When ZnCo2ScGe2 [#164] is calculated with r²SCAN, the average volume per atom is 14.3 Å³/atom. We ran PET-OMat-S (machine-learned potential) on IrNbRu3Cu3 [#156] and found that its average volume per atom is 13.9 Å³/atom. When BaMn3As3 [P63/m] is calculated with PBEsol, the average volume per atom is 18.9 Å³/atom. We ran PBEsol on AgK2Cs3Sb2 [#12] and found that its average volume per atom is 40.2 Å³/atom. We ran MACE-MPA-0 (machine-learned potential) on Sc6As5Se [#12] and found that its average volume per atom is 20.6 Å³/atom. We ran PET-OMAD-S (machine-learned potential) on Ga2Mg6N [#225] and found that its average volume per atom is 17.6 Å³/atom. When Sc5GeSe5 [C2/m] is calculated with HSE06, the average volume per atom is 22.0 Å³/atom. We ran r²SCAN on Zn3Fe3Sc6B2C [#12] and found that its average volume per atom is 15.9 Å³/atom. We ran SevenNet-l3i5 (machine-learned potential) on RhO2 [Pa-3] and found that its average volume per atom is 9.8 Å³/atom. We ran PBEsol on TiCdTlCsO4 [#82] and found that its average volume per atom is 18.6 Å³/atom. We ran r2SCAN+rVV10 on NiHfGe [#216] and found that its average volume per atom is 16.3 Å³/atom. We ran r²SCAN on YCuOSe [P4/nmm] and found that its average volume per atom is 16.4 Å³/atom.